First-principles data

r2SCAN+rVV10 gives Bi(0001) (R$\bar{3}$m)/Bi$_2$Te$_2$Se(0001) (R$\bar{3}$m) a shortest interatomic distance across the interface of 3.71 Å and a dipole potential step across the interface of -0.453 eV.

r2SCAN+rVV10 predicts that P-3m1 Ti2O(0001) on R-3m YOF(0001) has a shortest interatomic distance across the interface of 2.10 Å and a dipole potential step across the interface of 2.33 eV.